DFT results

We ran optB88-vdW on SiH4 adsorbed on the clean C54 TiSi2(001) surface (molecularly adsorbed at 0.64 per nm²) (remark: the slab relaxes otherwise than in r2SCAN+rVV10; the thin slab distorts; the surface is metastable, as it has a lower form) and found that its min. d(Si–Ti), adsorbate Si to surface Ti is 2.65 angstrom.